DFT results

Calculations on Te substituting for Ti in Mg2TiO4 (P4122) (1 in 4) with HSE06 yield a cell parameter a of 6.027 angstrom, a lattice parameter c of 8.537 angstrom, an average distance from the dopant site to its 6 nearest neighbors of 2.146 angstrom and a volume change per atom of 3.736 %.

With PBEsol, we obtain for a (100) thin film of Ca₂Pd₂Cu (~7 Å thick, indexed on the ordered crystal's axes) a cell parameter a of 5.498 angstrom, a b-axis lattice constant of 15.25 angstrom, an avg. NN distance rNN of 2.644 angstrom and a distance between the outermost atomic planes of 6.305 angstrom.